Ti-for-Al substitution at the Σ5 (310)[001] STGB of θ-CuAl2, substitutional at an Al site 2.3 Å from the GB plane, one solute per 0.91 nm² by DFT-r2SCAN (remark: not checked against measurements) => ΔE_seg from a substitutional site in bulk CuAl2 (negative = attractive) 0.01 eV